Calculations on Cu3N2I3 (space group Pmma) with DFT (r2SCAN) yield an average volume per atom of 25.9 Å³ per atom. Calculations on K2MnCl5 (space group Pnma) with r2SCAN+U yield a heat of formation of -1.77 eV per atom. With DFT-PBE, we obtain for Cu2 Nd1 O4 (space group No. 15) a volumetric mass density of 6.65 g/cm3, a decomposition energy (negative if stable) of -52 meV per atom and an electronic DOS g(EF) of 0.11 per eV per atom. Calculations on Bi1 Br1 Ca1 O2 (space group No. 11) with vdW-DF3-opt2 yield an average volume per atom of 20.9 Å³ per atom. Calculations on K1 Lu1 Mg2 Pb2 (space group No. 129) with DFT (r2SCAN) yield a volumetric mass density of 6.43 g/cm3, an E_coh per atom of 2.70 eV per atom and an electronic DOS g(EF) of 0.37 per eV per atom. With DFT (r2SCAN), we obtain for AmIn (space group P4/mmm) a compression modulus of 41 GPa. Calculations on Br4 Tl2 Zn1 (space group No. 62) with r2SCAN+rVV10 yield a heat of formation of -0.99 eV per atom. Calculations on Ba3 O9 Po2 Th1 (space group No. 164) with hybrid DFT (HSE06) yield a calculated bandgap of 2.12 eV.